r²SCAN predicts that Hf₄SiC₂As (space group P-6m2) has a shear modulus of 113 GPa, a Young's modulus of 279 GPa, a Poisson ratio of 0.23, a density of 11.2 g/cm³, a hydrostatic bulk modulus of 173 GPa and a universal anisotropy index of 0.19.